First-principles data

* tetragonal CoSn2 (cobalt distannide) [I4/mcm]: LAK density of states within about 0.4 eV of the Fermi level 0.506 states/eV per atom
* tetragonal V2Ir3In [P4/mmm]: HSE density of states within about 0.4 eV of the Fermi level 0.694 states/eV per atom
* monoclinic InTaSe4 [P2/c]: r²SCAN density of states within about 0.4 eV of the Fermi level 0.129 states/eV per atom
* Ir10NiAg [I4/mmm]: HSE density of states within about 0.4 eV of the Fermi level 0.696 states/eV per atom
* orthorhombic AgPSe [Pnma]: r²SCAN density of states within about 0.4 eV of the Fermi level 0.117 states/eV per atom
* Cu2ZnGeTe2S2 [Fmm2]: r²SCAN density of states within about 0.4 eV of the Fermi level 0.120 states/eV per atom, highest zone-centre vibration of the computed cell 302.4 cm⁻¹, energy of mixing from Cu2ZnGeTe4 and Cu2ZnGeS4 in the I-42m structure 63.81 meV/atom
* hexagonal Hf3ZrTi2N6 [P-6m2]: SCAN density of states within about 0.4 eV of the Fermi level 0.278 states/eV per atom
* cubic MgInGa4S8 [F-43m], uniaxial ε_[111] = -3%, ε⊥ = 0: HSE density of states within about 0.4 eV of the Fermi level 0.154 states/eV per atom, energy relative to the unstrained cell 7.128 meV/atom, uniaxial stress, positive in tension -3.829 GPa
* trigonal HfZrTiTe6 [P312]: r2SCAN+rVV10 density of states within about 0.4 eV of the Fermi level 0.375 states/eV per atom
* Ti2TaMoNb2C6 [C2]: HSE density of states within about 0.4 eV of the Fermi level 0.255 states/eV per atom
* monoclinic TiV2C2N [C2]: SOGGA11 density of states within about 0.4 eV of the Fermi level 0.596 states/eV per atom, energy of mixing from Ti3C2N and V3C2N in the Immm structure 9.243 meV/atom
* orthorhombic Ta4Cu2Ni [Cmmm]: r²SCAN density of states within about 0.4 eV of the Fermi level 0.854 states/eV per atom, highest zone-centre vibration of the computed cell 308.8 cm⁻¹, energy of mixing from Ta4Cu3 and Ta4Ni3 in the P6/mmm structure 17.57 meV/atom